Crystal, Case, Functional, Remark, Result
CH3C(CH2)CH3 adsorbed on Al/Ni-terminated NiAl(110), -, r2SCAN+rVV10//rev-vdW-DF2, the same calculation in rev-vdW-DF2 missed its lab check, adsorption energy (negative if bound) -0.55 eV; formation energy (against CH4(g) and H2(g)) 3.15 eV
Al(Me-amd)(CH3)2 adsorbed on Co(0001), "Me-amd: N,N'-dimethylacetamidinate", RPBE//rev-vdW-DF2, the same calculation in rev-vdW-DF2 missed its lab check, "adsorption energy (negative if bound) 0.51 eV; formation energy (against Al(s), CH4(g), NH3(g) and H2(g)) 6.15 eV"
HCOOH adsorbed on Ru(10-15) precovered with 0.6 cymene per nm², "1.69 nm² cell, cymene: p-cymene", optB88-vdW//rev-vdW-DF2, the same calculation in rev-vdW-DF2 missed its lab check on clean surfaces; an adsorbed state may be short-lived; the search may have missed a lower arrangement of the layer, adsorption energy (negative if bound) -1.36 eV
Mo(111) with adsorbed AlF, -, optB88-vdW//rev-vdW-DF2, the same calculation in rev-vdW-DF2 missed its lab check, "adsorption energy (negative if bound) -2.98 eV; formation energy (against Al(s), HF(g) and H2(g)) -3.13 eV"
AlCl3 on Al-terminated θ-CuAl2(001) with 21.9 preadsorbed Cu atoms per nm², in-plane cell area 1.46 nm², optB88-vdW//rev-vdW-DF2, the same calculation in rev-vdW-DF2 missed its lab check on clean surfaces; the surface itself rearranges; the layer rearranges into a lower form than its reference; an adsorbed state may be short-lived; the layer has a lower arrangement that the search missed; the layer is metastable, adsorption energy (negative if bound) -2.55 eV; change in adsorption energy from the clean surface (positive if weaker) -0.62 eV
WCl5 on an amorphous SiO2 film surface with [OH] = 4.1 nm⁻², molecularly adsorbed at 0.69 per nm², ωB97M-V//r2SCAN+rVV10, "the same calculation in r2SCAN+rVV10 missed its lab check; one small patch, and a learned potential made the glass; the surface is metastable, as it has a lower form", adsorption energy (negative if bound) -1.14 eV
"atomic O adsorbed on bare Si0.5Ge0.5(100), with buckled dimers (p(2×2))", coverage of 0.82 nm⁻², ωB97M-V//r2SCAN+rVV10, the same calculation in r2SCAN+rVV10 missed its lab check; one random arrangement of the alloy; a bond of the surface opens, adsorption energy (negative if bound) -6.82 eV; adsorption energy (against half a free O2 molecule) -4.14 eV
"(bis(trimethylsilyl)amido)diethylindium adsorbed on hydroxylated α-Al2O3(0001), with 15.3 bridging OH per nm²", molecularly adsorbed at 0.73 per nm², r2SCAN+rVV10, not checked against measurements, adsorption energy (negative if bound) -1.57 eV